a Si dangling bond (backed by two Si and one Ge) with N in place of the Si near the interface of SiO2 on Si0.75Ge0.25(110) strained to Si (0.9 angstroms inside the Si0.75Ge0.25 from interface 2) was studied in r2SCAN meta-GGA (remark: one site in one model; shallow levels aren't counted), where its thermodynamically stable charge state for all Fermi levels in the Si0.75Ge0.25 gap equals 0.00 e.
Within HSE06 hybrid DFT, P on Si's site near the interface of HfO2/SiO2 on Si0.75Ge0.25(001) strained to Si (7.3 Å into the Si0.75Ge0.25 from interface 1, the upper (001) face of Si0.75Ge0.25 against SiO2) (remark: one site in one model; shallow levels aren't counted) is found to have a thermodynamically stable charge state for all Fermi levels in the Si0.75Ge0.25 gap of 1 e.